DFT results

ilmenite KSbO$_3$, T/K = 600
functional: r2SCAN
lattice thermal conductivity (k$_L$): 3.2 W/m-K
κ$_{lat}$ without phonon-isotope scattering: 3.2 W/m-K
lattice thermal conductivity at a grain size of 100 nm: 2.5 W/m-K
thermal diffusivity due to phonons: 1.3 mm²/s
volumetric heat capacity at constant volume: 2.50 MJ/(m³ K)
heat-capacity-weighted anharmonic linewidth (% of frequency): 3.6

RhPS$_4$ in P$\bar{1}$, free carriers (electrons)
functional: HSE06 + SOC
maximum PF/τ at 300 K: 11 ×10¹⁰ W/(m K² s)
maximum PF/τ at 600 K: 25 ×10¹⁰ W/(m K² s)
maximum PF/τ at 900 K: 33 ×10¹⁰ W/(m K² s)

Mn$_4$Sr$_7$O$_{15}$ in P2$_1$/c, T/K = 300
functional: r2SCAN+U
lattice thermal conductivity along the a axis within a single 100 nm grain: 1.3 W/m-K
κ$_L$ ∥ b (within one 100 nm grain): 1.5 W/m-K
lattice contribution to the thermal conductivity along c within one grain of size 100 nm: 1.6 W/m-K

Er2O2Se in P-3m1, holes
functional: HSE06
maximum PF/τ at 300 K: 15 ×10¹⁰ W/(m K² s)
maximum PF/τ at 600 K: 32 ×10¹⁰ W/(m K² s)
maximum PF/τ at 900 K: 47 ×10¹⁰ W/(m K² s)

AuCr2Se4 in Fd-3m, at 600 K
functional: r2SCAN
phonon frequency below which 50% of the heat is carried for a grain size of 100 nm: 36 cm⁻¹
phonon frequency below which 90% of the heat is carried for a grain size of 100 nm: 123 cm⁻¹

double perovskite IrLa$_2$NaO$_6$
functional: r2SCAN
Na a-axis RMS displacement at 298 K: 0.093 Å
√⟨u_b²⟩ of Na at 298 K: 0.088 Å
√⟨u_c²⟩ of Na at 298 K: 0.084 Å
La a-axis RMS displacement at 298 K: 0.086 Å
√⟨u_b²⟩ of La at 298 K: 0.078 Å
√⟨u_c²⟩ of La at 298 K: 0.083 Å

TbRuSi in Pnma
functional: r2SCAN
Drude plasma frequency in the a direction: 2.0 eV
Drude plasma frequency along b: 3.4 eV
ω$_p$ (E ∥ c): 3.0 eV

LiKSe in P4/nmm
functional: r2SCAN
average on-site force constant of K: 33 N/m
average on-site force constant of Li: 40 N/m
average on-site force constant of Se: 63 N/m

NbIrBa$_2$O$_6$ in Fm$\bar{3}$m, T/K = 300
functional: r2SCAN
lattice thermal conductivity (k$_L$): 9.3 W/m-K
κ$_{lat}$ without phonon-isotope scattering: 9.4 W/m-K
lattice thermal conductivity at a grain size of 100 nm: 5.9 W/m-K
thermal diffusivity due to phonons: 3.7 mm²/s
volumetric heat capacity at constant volume: 2.49 MJ/(m³ K)
heat-capacity-weighted anharmonic linewidth (% of frequency): 1.5

Ag$_2$BaSiSeS$_3$ in P1
functional: r2SCAN
remark: signs depend on the cell's orientation
piezoelectric stress coefficient e$_{21}$: -0.10 C/m²
piezoelectric stress coefficient e$_{22}$: 0.10 C/m²
piezoelectric stress coefficient e$_{23}$: 0.07 C/m²
piezoelectric stress coefficient e$_{24}$: -0.07 C/m²
piezoelectric stress coefficient e$_{25}$: -0.02 C/m²
piezoelectric stress coefficient e$_{26}$: -0.01 C/m²

Ba2NdMoO6 in C2/m
functional: r2SCAN+U
remark: has imaginary modes; without LO-TO splitting
highest-frequency Γ mode without LO–TO splitting: 780 cm⁻¹

Ta$_4$CN in C2/m
functional: r2SCAN
N(E$_F$) with SOC: 0.39 per eV per atom
cohesive energy with SOC: 7.91 eV per atom

ZrGe in Pnma
functional: r2SCAN
volume: 18.8 Å³/atom

CuGeSiP3 in Cm
functional: r2SCAN + SOC
remark: The undoped crystal's own electrons and holes change the coefficient by 10 μV/K or more up to 10²⁰ per cm³ at 300 K, up to 10²⁰ at 600 K and up to 10²⁰ at 900 K, and the second set's often at heavier doping and lower temperature too. Those values, of which some even have their sign reversed, hang on the overlap, and on giving electrons and holes the same relaxation time. r2SCAN can close a real gap. HSE06 gives these bands a gap of 0.37 eV
thermopower of the undoped material at 300 K assuming DOS-proportional scattering: -19 μV/K
thermopower of the undoped material at 600 K assuming DOS-proportional scattering: 0 μV/K
thermopower of the undoped material at 900 K assuming DOS-proportional scattering: 11 μV/K

BaHfP$_2$O$_8$ in C2/m, hole carriers
functional: r2SCAN + SOC
Seebeck coefficient at 900 K and a carrier concentration of 1e+18 cm⁻³: 835 μV/K
Seebeck coefficient at 900 K and a carrier concentration of 1e+19 cm⁻³: 636 μV/K
Seebeck coefficient at 900 K and a carrier concentration of 1e+20 cm⁻³: 438 μV/K
Seebeck coefficient at 900 K and a carrier concentration of 1e+21 cm⁻³: 242 μV/K

TiRhBiO$_6$ in P312
functional: r2SCAN
Bi RMS displacement per axis at 298 K: 0.069 Å
Rh RMS displacement per axis at 298 K: 0.060 Å
Ti RMS displacement per axis at 298 K: 0.081 Å
O RMS displacement per axis at 298 K: 0.083 Å